{"formula": "cubic Laves phase YCo₂", "sg": "No. 227", "xc": "MGGAC", "magnetic moment per atom [μB per atom]": 0.62, "measured": "YCo2 (amorphous): saturation moment per atom = 1.07 μB (approximate, moment per Co atom)"}
{"formula": "Sn₂Cu₅S₇", "sg": "No. 5", "case": "+2.4% equibiaxial strain in (100), other strain components zero", "xc": "v2-sregTM", "DOS within ~0.4 eV of EF [states/eV per atom]": 0.433}